Simulation summary

Q: What does ωB97M-V//r²SCAN+rVV10 give for Zr(NEtMe)4 adsorbed on fluorinated bixbyite Y2O3(111), with 3.1 bridging F per nm² (coverage 0.52 per nm², intact) (remark: not checked against measurements)?
A: The ΔE_ads (negative means binding) is -2.61 eV.

Task: estimate the r²SCAN-D4//ωB97X-D3(BJ) result for the gas-phase ion-pair formation e⁻ + MnCp(CO)(NCMe) → MnCp(CO)⁻ + MeCN⁺ + e⁻ (NCMe: acetonitrile) (remark: not checked against measurements; a ground state's spin is unsure).
Answer: 0 K thermochemical threshold energy 11.84 eV

Q: What does collision-limit rate theory on ωB97M-V//ωB97X-D3(BJ) give for ScBr₃ + BCl₃ → ScBr₂Cl + BBrCl₂ (gas-phase ligand exchange) (remark: not checked against measurements; no saddle was found, and the real rate may be far lower)?
A: The log10 per-collision reaction probability (upper bound, 100 °C, high-pressure limit) is -0.7, the log10 per-collision reaction probability (upper bound, 200 °C, high-pressure limit) is -0.5, the log10 per-collision reaction probability (upper bound, 300 °C, high-pressure limit) is -0.3 and the log10 per-collision reaction probability (upper bound, 400 °C, high-pressure limit) is -0.2.

Task: estimate the r²SCAN on r²SCAN+rVV10 geometries result for a C atom (bonded to 2 O and C) of intact adsorbed acetic acid on clean amorphous Al₂O₃ surface (coverage 0.90 per nm²) (remark: one small patch, and a learned potential made the glass; at best metastable, as a reacted form is lower; less sure, as electrons probably drifted into a level that the hole pulls down).
Answer: Bader charge on C in the core-hole state, including the charge of the hole 0.47 e and gain in QTAIM electron population of the adsorbate due to the core hole (exaggerates the charge transfer) 0.34

Task: estimate the r²SCAN result for diffusion of the pair of substitutional Si and a vacancy on Al sites along the coincidence interface of Al3Sc(111) with Ti-terminated TiN(111) (matched at 1:4 surface cells, rotated by 0°, TiN strained by -3.4% and -3.4%) (remark: this method missed its lab check; an idealized interface).
Answer: segregation energy relative to the same defect in bulk Al₃Sc (negative = favourable) -0.29 eV

Task: estimate the TASK on r²SCAN geometries result for Ge (Fd-3m) with Pb on 0.781% of the Ge sites (3.4×10²⁰ cm⁻³) (periodic array of neutral dopants, at the undoped r2SCAN lattice, no spin-orbit coupling, conduction band edge taken at L) (remark: the same calculation in HSE06 missed its lab check; other states lie between the host-like edges; the band edge that is followed isn't the host's outermost in this method).
Answer: calculated energy gap change due to doping, between the band edges of host character -0.026 eV

Task: estimate the HSE result for an N vacancy near the interface of Si3N4 on the polar faces of GaN (6.0 Å into the GaN from interface 2, the N face, (000-1), of GaN against Si3N4, at a site bonded to 4 Ga) (remark: one site in one model).
Answer: shortest Ga–Ga internuclear distance across the vacancy with defect charge q = -1 2.65 Å

Task: estimate the r²SCAN+rVV10 result for the band of the bend of OH bonded to Si (one mode per cell) at the reacting site before the step O-H* + SiMe3(NMe2) → O-SiMe3* + HNMe2 on dehydrated a-SiO₂ with 1.4 free OH groups per nm² and strained, exposed Si atoms (1.5 nm² cell) (remark: not checked against measurements; one small patch, and a learned potential made the glass).
Answer: surface-normal component of the infrared intensity per cell 54 km/mol

Q: What does r²SCAN+rVV10 give for the Rh(100) surface carrying 0.9 adsorbed bromine atoms per nm², with no termination before adsorption (1.15 nm² cell) (remark: its electronic state is in doubt)?
A: The ⟨q_Bader⟩, added Br, CN_Rh = 4 is -0.30 e and the ⟨d(Br–Rh)⟩ for added Br bonded to 4 Rh is 2.606 Å.

Task: estimate the PBEsol on r²SCAN+rVV10 geometries result for a free-standing (001) film of 6 cation layers cut from polar orthorhombic (Pca21) Hf0.5Zr0.5O2 (polar axis c, Hf and Zr in alternate planes, 1×2 cell, with 2 × (OH⁻ added on the positive face and H⁺ added on the negative face), doped with 2 Sc for Hf and 1 O vacancy per 53 Å² cell, dopants in the outermost cation layer at the polarization's negative face) (remark: not checked against measurements; sensitive to the arrangement of H).
Answer: change in vacuum-level offset upon doping (positive-polarization face minus negative-polarization face) 0.06 eV

Q: What does ωB97M-V//ωB97X-D3(BJ) give for the gas-phase dissociative ionization WOCl₄(thf) + e⁻ → WOCl₄ + C4H8O⁺ + 2 e⁻ (thf: tetrahydrofuran) (remark: not checked against measurements)?
A: The 0 K thermochemical threshold energy is 10.15 eV.

Q: What does PBEsol on rescaled r²SCAN geometries give for a freestanding 1.1-nm-thick (100)-oriented thin film of cubic tantalum nitride in Fm3̄m (5 atomic layers, 300 K, current along [011]) (remark: not checked against measurements)?
A: The ballistic electrical conductance per unit transverse length is 17.2 G₀/nm, the ballistic conductance normalised to cross-sectional area is 1.22 ×10¹⁵ S/m², the Sharvin conductance per unit area relative to the bulk value is 0.731 and the conductivity normalised by its bulk value at the same constant τ is 0.531.

Task: estimate the HSE06 ΔSCF result for an O atom (bonded to 2 Zn at 1.88 Å and 1 In at 2.09 Å; 2.9 Å from the defect's centre; 1.2 Å into the amorphous InGaZnO4 from the interface) at an O vacancy with added H (charge +1; 0.1 Å into the amorphous SiO2 from the interface) in a stack of amorphous SiO2 on amorphous InGaZnO4 (model 2) (remark: atoms' shifts narrowly missed their lab check; one small model of the interface; includes a wider rearrangement of the stack).
Answer: EB − ⟨EB⟩ for O 1s (average taken inside the amorphous InGaZnO₄ without the defect) -0.24 eV

Q: What does rev-vdW-DF2 give for an ordered monolayer of the carboxylic acid C5H10O2 (R-COOH → RCOO* + H*, R = butyl, H* on a surface anion) on uncoated RuO₂(110) substrate (3.4 molecules per nm², 2 per cell) (remark: this kind of calculation missed its lab check; r2SCAN+rVV10's magnetism here may be an artefact; such tilts were far too large; without spin, though the layer may be magnetic)?
A: The average angle between the molecular tails and the surface normal is 75 °.

Q: What does PBEsol on r²SCAN geometries give for Mg migration by the vacancy mechanism in Ta2AlC in P63/mmc (on Al's site, paired with a vacancy of Al) (remark: the same calculation in r2SCAN missed its lab check; diffusion in real samples may be far faster)?
A: The Ea for diffusion, equilibrium cv, vs. bulk Al is 3.88 eV.

Q: What does LC-ωPBE-D3(BJ)/SMD//B3LYP-D4 give for the aqueous oxidation of the Si-Si bond of SiH2(OH)-SiH2BH3⁻ (a cluster model of boron-doped silicon) by peracetic acid (3 further explicit waters, etchant at 1 mol/L, a second alternative to the lowest path found, one-step oxidation) (remark: this method missed its lab check)?
A: The effective activation Gibbs energy at 25 °C (maximum rise above the lowest preceding minimum, reactants included) is 127.5 kJ/mol.